Simulation summary

With r2SCAN, we obtain for CuNi4Sc [F-43m] a unit-cell parameter a of 6.645 Å, a ρ_calc of 7.771 g/cm³, an avg. NN distance rNN of 2.475 Å, a d_min(Ni–first shell) of 2.335 Å and a distance from nickel to the furthest atom in its first coordination sphere of 2.363 Å.